S (space group R3̄) / optB86b-vdW / ρ 2.34 g/cm^3 / energy relative to competing phases 31 meV per atom; vs lab value: density 2.14 g/cm³ (epsilon rhombohedral (S6 rings))
K₅Ge₂Se₅ (001) surface (space group P1̄) / r2SCAN+rVV10 / ionization energy 3.81 eV
ScTiAu₄ (112) surface (space group P4/mmm) / r²SCAN / surface energy σ 1.48 J/m²
CuNi₃O₄ (space group I4/mmm) / r2SCAN+U / ρ 6.87 g/cm^3 / energy relative to competing phases 66 meV per atom / D(EF) 0.30 per eV per atom
NaCl-type ScO / r²SCAN / ρ 4.60 g/cm^3 / energy relative to competing phases 98 meV per atom / D(EF) 0.45 per eV per atom
CaPt₂AuB (space group Pmm2) / r²SCAN / shear modulus of elasticity 46 GPa / Young's modulus of elasticity 125 GPa
Zr3WN6 (space group Cmc21) / HSE / calculated band gap 2.60 eV
CsAlTe₂ (space group C2/c), temperature: 300 / r2SCAN+rVV10 / lattice thermal conductivity along the most conductive direction at room temperature (BTE, r2SCAN) 0.64 W/(m·K) / lattice contribution to the thermal conductivity at room temperature (directional average, single isotope per element, r2SCAN + BTE) 0.52 W/(m·K) / four-phonon contribution to the total scattering rate of heat-carrying phonons at room temperature (BTE, r2SCAN) 16.2 % / phonon MFP at 50% of cumulative κL at room temperature from the Boltzmann transport equation with r2SCAN 18.7 nm / aa component of the lattice thermal conductivity tensor at room temperature (BTE with r2SCAN force constants) 0.64 W/(m·K) / κL along b at room temperature (r2SCAN, phonon BTE) 0.63 W/(m·K)
Ca₂AuP (space group R3̄m) / HSE / calculated min. direct gap 1.09 eV / ρ 4.69 g/cm^3 / energy relative to competing phases 91 meV per atom
CdGe₈Se₂ (space group P3̄m1) / HSE / calculated min. direct gap 0.53 eV / calculated band gap with SOC 0.31 eV
MgZr3N (space group Pm-3m) / r²SCAN / mean atomic volume 18.4 Å³/atom
Si₃B₄O₁₂ (space group C2) / r2SCAN+rVV10 / pressure derivative of the average refractive index (dn/dP) 11.75 10⁻³ per GPa / max. stress optical coefficient (SOC) 11.9 per TPa / maximum M2 (longitudinal acoustic mode) 6.66 10⁻¹⁵ s³/kg / max. Brillouin FOM (n⁷p²/ρv) 231 10⁻⁹ m² s/kg